WZn6 (Fm-3m), chromium substitutional on tungsten (Cr_W), substituted fraction x = 1/4
functional: HSE06
remark: doubtful
density of states within about 0.4 eV of the Fermi level: 0.223 states/eV per atom
net spin moment of the cell: 2.289 μB

La2Ag3GaAl4 (P-4m2)
functional: HSE06
density of states within about 0.4 eV of the Fermi level: 0.388 states/eV per atom